DFT results

Task: estimate the MEAM (force field) result for the monoclinic Pt-Ni compound PtNi2(100) surface [No. 12] (15.4 Å thick film).
Answer: surface energy 2.2 J/m^2

Task: estimate the HSE06 result for the orthorhombic Pt-Au compound Pt3Au(110) surface [No. 47] (6.9 Å thick film) (remark: doubtful: it includes the strain energy of another functional's geometry).
Answer: surface energy 1.4 J/m^2

Task: estimate the HSE06 result for the (100) surface of BaAg2Zn2 [I4/mmm] (7.1 Å film) (remark: doubtful: it includes the strain energy of another functional's geometry).
Answer: surface energy 0.6 J/m^2

Q: What does HSE06 give for the tetragonal Nb-Fe compound Nb2Fe(100) surface [No. 139] (7.8 Å thick film) (remark: doubtful: it includes the strain energy of another functional's geometry)?
A: The surface energy is 2.4 J/m^2.

Q: What does r2SCAN+rVV10 give for the monoclinic Rh-Ni-Zn compound Rh4NiZn(010) surface [No. 12] (15.7 Å thick film)?
A: The surface energy is 3.0 J/m^2.

Q: What does r2SCAN give for the monoclinic GaInBP3(010) surface [No. 8] (9.1 Å thick film)?
A: The surface energy is 0.7 J/m^2.

Task: estimate the r2SCAN result for the (001) surface of Cu4MnSe4 [I-42m] (11.1 Å film).
Answer: surface energy 0.6 J/m^2

Q: What does MACE-MPA-0 (machine-learned potential) give for the monoclinic Pt-Ni-Ga compound Pt2Ni5Ga2(110) surface [No. 12] (13.5 Å thick film)?
A: The surface energy is 2.0 J/m^2.

Task: estimate the LDA result for the hexagonal Hf-Ga-Bi compound Hf6GaBi2(10-10) surface [No. 189] (19.7 Å thick film) (remark: doubtful: it includes the strain energy of another functional's geometry).
Answer: surface energy 1.6 J/m^2

Q: What does PBEsol give for the (100) surface of tetragonal barium lanthanum oxide (Ba4LaO5) [No. 79] (12.8 Å thick film)?
A: The surface energy is 0.6 J/m^2.

Task: estimate the HSE06 result for the orthorhombic Y-Cu-Ga compound Y2Cu2Ga(100) surface [No. 71] (6.2 Å thick film) (remark: doubtful: it includes the strain energy of another functional's geometry).
Answer: surface energy 1.3 J/m^2

Task: estimate the PBEsol result for the orthorhombic Ti-Ru compound Ti3Ru(010) surface [No. 63] (4.4 Å thick film).
Answer: surface energy 2.2 J/m^2

Q: What does r2SCAN give for the tetragonal Ta-W-Cr compound Ta3W4Cr(110) surface [No. 123] (6.7 Å thick film)?
A: The surface energy is 3.2 J/m^2.

Q: What does SevenNet-0 (machine-learned potential) give for the (0001) surface of Mn2PtNi9 [P-3m1] (12.3 Å film)?
A: The surface energy is 1.4 J/m^2.

Q: What does PBEsol give for the (11-20) surface of rhombohedral potassium thallium chloride (KTlCl2) [No. 160] (10.8 Å thick film)?
A: The surface energy is 0.2 J/m^2.

Q: What does LDA give for the (100) surface of orthorhombic tantalum germanide (Ta2Ge) [No. 62] (13.6 Å thick film) (remark: doubtful: it includes the strain energy of another functional's geometry)?
A: The surface energy is 3.4 J/m^2.

Q: What does PBEsol give for the (11-20) surface of trigonal rubidium lithium rhodium bromide (Rb2LiRhBr6) [No. 164] (7.3 Å thick film)?
A: The surface energy is 0.1 J/m^2.

Q: What does PBEsol give for the (010) surface of Hf3Mo2Pd [Cmmm] (13.7 Å film)?
A: The surface energy is 2.6 J/m^2.

Q: What does PBEsol give for the (10-11) surface of Ti2In2N [R-3m] (10.8 Å film)?
A: The surface energy is 1.8 J/m^2.

Q: What does r2SCAN+rVV10 give for the monoclinic NaO2Cl(100) surface [No. 15] (5.8 Å thick film)?
A: The surface energy is 0.3 J/m^2.

Q: What does LDA give for the tetragonal Ag2MgGeS4(100) surface [No. 82] (14.1 Å thick film) (remark: doubtful: it includes the strain energy of another functional's geometry)?
A: The surface energy is 0.7 J/m^2.

Task: estimate the mBEEF result for the monoclinic La-Ni-Ag-Zn compound La2NiAgZn(010) surface [No. 11] (9.0 Å thick film) (remark: doubtful: it includes the strain energy of another functional's geometry).
Answer: surface energy 0.9 J/m^2

Task: estimate the PET-OMat-S (machine-learned potential) result for the tetragonal V-Pd-Au compound VPd5Au2(100) surface [No. 139] (3.9 Å thick film).
Answer: surface energy 1.4 J/m^2

Q: What does TM give for the (010) surface of orthorhombic calcium oxide (CaO2) [No. 33] (7.2 Å thick film) (remark: doubtful: it includes the strain energy of another functional's geometry)?
A: The surface energy is 1.4 J/m^2.